crystal  symmetry  case  functional  remark  formation energy [eV]
R-phase BiFeO3  -  neutral point defect V_O, at the O-rich extreme  r2SCAN+U  -  3.84
LaNi2In  Pmma  neutral Ni vacancy, site 2e at 0.25 0 0.89, Ni-rich  DFT (r2SCAN)  -  0.50
SnS  Cmcm, No. 63  neutral point defect V_Sn, at the Sn-rich extreme  r2SCAN+rVV10  -  1.83
hexagonal Ga2S3  -  neutral point defect V_S, lattice site 6a (0.01 0.67 0.71), μ_S at the S-rich limit  DFT (r2SCAN)  -  1.65
BaZnP2O7  P-1, No. 2  neutral point defect V_Zn, at the Zn-rich extreme  DFT (r2SCAN)  -  7.13
L21 ScCu2Ga  -  neutral point defect V_Ga, at the Ga-rich extreme  DFT (r2SCAN)  ends as Cu on Ga's site beside a vacancy of Cu  1.30
SrMg2Pt  Cmcm, No. 63  neutral point defect V_Mg, at the Mg-rich extreme  DFT (r2SCAN)  -  1.29
BaNi2Si2  Cmcm, No. 63  neutral point defect V_Ni, at the Ni-rich extreme  DFT (r2SCAN)  -  1.66
PrCuSi  P6_3/mmc, No. 194  neutral point defect V_Pr, at the Pr-rich extreme  DFT (r2SCAN)  -  4.34
YIrGe2  Immm, No. 71  neutral point defect V_Ir, at the Ir-rich extreme  DFT (r2SCAN)  -  2.53
Ca2B2O5  P2_1/c, No. 14  neutral point defect V_B, Wyckoff 4e, x = 0.34, y = 0.54, z = 0.34, boron-rich growth conditions  DFT (r2SCAN)  -  8.96
Ta2S3  P6_322, No. 182  neutral point defect V_S, at the S-rich extreme  DFT (r2SCAN)  -  4.20